formula, space group, functional, remark, low-frequency dielectric constant
orthorhombic Al2SbAs, "Pmc2_1, #26", DFT-PBE, doubtful, 12.7